Q: What does DFT (r2SCAN) give for W2Ti4C3As3 (C2/c, No. 15)?
A: The Fermi-level density of states g(EF) in the presence of SOC is 0.30 per eV per atom.

Task: estimate the DFT (r2SCAN) result for Sc12Ni5Bi (Immm).
Answer: Fermi-level density of states g(EF) in the presence of SOC 0.80 per eV per atom